We ran r²SCAN+rVV10 with HSE06 band edges on Sn on In's site in BiInTeS2 in P21/m (in the growth that favours it most) and found that its formation energy at the VBM for charge state +1 is -0.79 eV.
We ran DFT (r2SCAN) on a (101)-oriented surface of ErFe4Al8 in I4/mmm, #139 (outermost layer Al, subsurface ErFe2Al2) and found that its work function φ is 4.13 eV.
We ran DFT (r2SCAN) on a (110)-oriented surface of Sc3Rh5B2 in P4/mbm, #127 (outermost layer half a layer of Sc, subsurface ScRh2) and found that its average surface stress (f_xx + f_yy)/2 (positive in tension) is 2.4 N/m.
We ran hybrid DFT (HSE06) on Mg on the Ho site (MgHo) in Ho2Si4CN6 in P21/c, #14 (site multiplicity 4, Wyckoff letter e, coordinates 0.17 0.07 0.91) (remark: further charges may be stable; 4f levels left out) and found that its transition level ε(-1/0) measured from the VBM is 0.65 eV and its transition level ε(-1/0) measured down from the CBM is 3.78 eV.
When an O monovacancy (VO) in PtIn6Ge2O9 in Fm-3m, #225 (Wyckoff position 4b at (0.5, 0.5, 0.5)) is calculated with r²SCAN with HSE06 band edges (remark: further charges may be stable), the transition level ε(+1/+2) measured from the VBM is 1.67 eV, the transition level ε(+1/+2) measured down from the CBM is 0.88 eV, the transition level ε(0/+1) measured from the VBM is 1.98 eV and the transition level ε(0/+1) measured down from the CBM is 0.57 eV.
We ran DFT (r2SCAN) on a (100)-oriented surface of PbPt2O4 in P-1, #2 (outermost layer O, subsurface O and 3 Pt) and found that its work function φ is 5.37 eV.
When a Mg antisite on the Si site (MgSi) in HP-clinoenstatite MgSiO3 (in the growth environment that most promotes this defect) is calculated with r²SCAN with HSE06 band edges, the defect formation energy at mid-gap is 2.22 eV.
When a random alloy of Zn0.875Mg0.125GeP2 in I-42d is calculated with DFT (r2SCAN), the volume per atom is 20.2 Å3/atom.
When a (10-110)-oriented surface of TlPrTe2 in R-3m, #166 (outermost layer Te, subsurface TlPr) is calculated with r²SCAN+rVV10 (remark: 4f levels left out), the average surface stress (f_xx + f_yy)/2 (positive in tension) is 0.2 N/m.
When a Ti monovacancy (VTi) in BaTi5O11 in P21/c, #14 (crystallographic site 4e at (0.49, 0.17, 0.07), synthesis conditions most favoring the defect) is calculated with r²SCAN with HSE06 band edges, the defect formation energy at mid-gap is 3.33 eV.
When the (110) surface of AgMg2InSe4 in I-42m (ending in AgInSe2 over Mg2Se2, from the bulk band edges) is calculated with r²SCAN+rVV10, the conduction band minimum below the vacuum level is 4.48 eV.
We ran DFT (r2SCAN) on a neutral S monovacancy (VS) in Ag2HgGeS4 in Pc, #7 (Wyckoff position 2a at (0.83, 0.33, 0.73), S-rich limit) and found that its unrelaxed defect formation energy is 2.76 eV and its change in net magnetic moment is 0.0 Bohr magnetons.
We ran r²SCAN+rVV10 on a (11-1)-oriented surface of C3H12Li2N6O7S in C2/c, #15 (outermost layer H3O, subsurface Li) and found that its surface energy is 0.30 J/m2.
When TiOBr in Pmmn, #59 is calculated with r²SCAN+U+rVV10, the calculated energy band gap of an isolated layer is 1.34 eV and the calculated smallest direct gap of the isolated layer is 1.44 eV.
When a Ge antisite on the Mg site (GeMg) in MgGeTe2 in R-3m, #166 (in the growth environment that most promotes this defect) is calculated with r²SCAN+rVV10 with HSE06 band edges (remark: further charges may be stable; Its formation energy is below zero at every Fermi level, so either the crystal takes up this defect in bulk, or a competing phase that would limit it isn't listed), the defect formation energy at mid-gap is -0.34 eV.
We ran DFT (r2SCAN) on a (210)-oriented surface of Zr4Cr4Si7 in I4/mmm, #139 (outermost layer Zr (out of ZrSi), subsurface ZrSi2) and found that its work function φ is 4.09 eV.
We ran hybrid DFT (HSE06) on a substitutionally disordered alloy of Co0.75Zn0.25PtF6 in R-3, #148 and found that its calculated band gap is 3.45 eV.
When NiRh2F12 in P-1, #2 is calculated with hybrid DFT (HSE06), the calculated energy band gap of an isolated layer is 1.98 eV.
We ran DFT (r2SCAN) on a (001)-oriented surface of Ba2BiO4 in P1, #1 (outermost layer O, subsurface O, 2 Ba and O, from the bulk band edges) and found that its ionization potential is 2.49 eV.
We ran DFT (r2SCAN) on the (10-10) surface of Y3Ir2PdSn3 in P-62m (ending in Sn over Ir) and found that its work function φ is 4.48 eV.
When a (103)-oriented surface of TbRu2Ge2 in I4/mmm, #139 (outermost layer Ru, subsurface Ge) is calculated with DFT (r2SCAN), the work function φ is 4.26 eV.
When Al vacancy in CuHg2AlSe4 in I-4 (in the growth that favours it most) is calculated with r²SCAN+rVV10 with HSE06 band edges (remark: further charges may be stable), the formation energy at the VBM for charge state 0 is 2.11 eV, the formation energy at the VBM for charge state -1 is 2.26 eV, the formation energy at the VBM for charge state -2 is 2.88 eV and the formation energy at the VBM for charge state -3 is 3.40 eV.
When Sn on Ga's site in LiGaSi2O6 in C2/c is calculated with hybrid DFT (HSE06) (remark: The perfect crystal gains by a distortion that a defect or a carrier set off in another calculation, so it is probably unstable at 0 K, and these numbers are for the undistorted form), the transition level ε(-1/+1) measured from the VBM is 5.02 eV and the transition level ε(-1/+1) measured down from the CBM is 1.50 eV.
When the (101) surface of ThNi2B2C in I4/mmm (ending in Ni over B and, on the other side, ending in Th over Ni) is calculated with DFT (r2SCAN), the average surface energy is 2.09 J/m2 and the tensile surface stress averaged over both faces and all in-plane directions is 0.9 N/m.